DFT results

Q: What does PBEsol on rescaled r2SCAN geometries give for carbon trapped by the zirconium vacancy in NZr in Fm-3m (1 N adjacent to C, host N shifted off the ideal sites, including the cost of creating the vacancy, reference states: diamond for C, pure Zr for the removed atom) (remark: not checked against measurements)?
A: The energy of solution ΔE_sol (ZPE not included) is 6.56 eV.